crystal & space group & system & functional & ⁷³Ge quadrupolar coupling constant [MHz] & asymmetry parameter η & spin density integrated over the atom's Voronoi cell [electrons] \\
\hline
alpha-quartz germanium oxide & P3$_1$21, trigonal & complex of a substitutional Al impurity at the Ge site and a substitutional Al impurity at the Ge site, charge -1, spin 1/2, about C1 symmetry, nucleus: Ge with 4 O at 1.70 to 1.75 Å, 3.66 Å from the atom with the most spin & HSE06 & 25.9 & 0.22 & -0.001 \\